Computed values

Task: estimate the HSE06 result for a vacancy of Zn next to interstitial H in InGaZnO4 (P2/m) (an ordered alloy) (remark: the host may rearrange around v_Zn–H_i(+2); a lower state of v_Zn–H_i(+2) may be missing; shallow levels aren't counted).
Answer: most positive stable charge state 2 e

Task: estimate the r²SCAN with HSE06 band edges result for the oxygen vacancy (V_O) in orthorhombic-I hafnium(IV) oxide (8c site (0.0, 0.02, 0.74)) (remark: further charges may be stable).
Answer: trap level E_t − E_v (2+/+) 3.77 eV, trap depth E_c − E_t (2+/+) 2.20 eV, trap level E_t − E_v (+/0) 3.90 eV, trap depth E_c − E_t (+/0) 2.07 eV, trap level E_t − E_v (0/-) 5.40 eV and trap depth E_c − E_t (0/-) 0.57 eV

Task: estimate the DD-RSH-CAM result for Ta on Mo's site in MoS2 (P63/mmc) (remark: The perfect crystal gains by a distortion that a defect or a carrier set off in another calculation, so it is probably unstable at 0 K, and these numbers are for the undistorted form).
Answer: trap level E_t − E_v (0/-) 0.52 eV and trap depth E_c − E_t (0/-) 1.31 eV

Q: What does r²SCAN+rVV10 with HSE06 band edges give for the barium vacancy (V_Ba) in BaCa5Te6 (C2/m, #12)?
A: The unpaired-spin count for q = -1 is 1 and the unpaired-spin count for q = -2 is 0.00.

Q: What does r2SCAN give for the (101) Fe7Zn surface (I4/mmm, #139) (Zn-terminated, with Fe beneath)?
A: The work function Φ is 4.52 eV.

Q: What does r²SCAN with HSE06 band edges give for an interstitial hydrogen atom (H_i) in AgBSe2 (I-42d, #122) (defect formation energy minimized over growth conditions)?
A: The formation energy at the VBM for charge state +1 is 0.98 eV, the formation energy at the VBM for charge state 0 is 2.06 eV and the formation energy at the VBM for charge state -1 is 2.31 eV.

Q: What does r2SCAN give for the (010) HfP3Sc2 surface (C2/m, #12) (ScHfP2-terminated, with ScHfP2 beneath)?
A: The work function Φ is 3.83 eV.

Q: What does r²SCAN+rVV10 with HSE06 band edges give for a substitutional nitrogen impurity at the tellurium site (N_Te) in AgAl2CuTe4 (I-42m, #121) (defect formation energy minimized over growth conditions)?
A: The formation energy at the VBM for charge state 0 is 3.28 eV and the formation energy at the VBM for charge state -1 is 3.35 eV.